Simulation summary

| Formula | Space group | Case | Theory | Result |
|---|---|---|---|---|
| Ac2GeBr2 | No. 166 | - | r2SCAN+rVV10 | electric field gradient V_zz at Ac 8.50 ×10²¹ V/m²; asymmetry parameter of the electric field gradient at Ac 0.00; electric field gradient V_zz at Ge 0.012 ×10²¹ V/m²; asymmetry parameter of the electric field gradient at Ge 0.00; Ge quadrupolar coupling constant C_Q (absolute value) 0.056 MHz; highest-frequency Ge NQR line 0.009 MHz |
| Sr5Sb3 | No. 193 | 121Sb Mössbauer effect | r2SCAN+rVV10 | Sb isomer shift relative to InSb 1.33 mm/s; Sb Mössbauer quadrupole coupling constant e²qQ -2.16 mm/s; electric field gradient V_zz at Sb 4.93 ×10²¹ V/m²; asymmetry parameter of the electric field gradient at Sb 0.92 |
| DyRh2B2C | No. 139 | - | r2SCAN meta-GGA | average interband ε₂ between 800 and 2500 nm 23 |
| LiMgPd4Sn2 | No. 166 | - | r2SCAN meta-GGA | asymmetry parameter of the electric field gradient at Sn 0.00 |
| freieslebenite (AgPbSbS3) | - | - | r2SCAN with spin–orbit coupling | spin-orbit-induced spin splitting in the valence band 0.00 meV; linear-in-k valence-band spin-splitting parameter 0.00 eV Å; spin splitting of the conduction band 0.00 meV; conduction-band spin-splitting coefficient α 0.00 eV Å |
| Sc6GaSb2 | No. 189 | - | r2SCAN meta-GGA | λ_dip (reflectance) 480 nm; dip reflectance 36 % |
| BaPuO2(TeO3)2 | No. 12 | - | r2SCAN+rVV10 | formation enthalpy -2.1 eV atom⁻¹ |
| La2Au3ZnSi4 | No. 115 | - | r2SCAN meta-GGA | interband ε_2 at 3 eV 16; interband ε_2 at 5 eV 6.9 |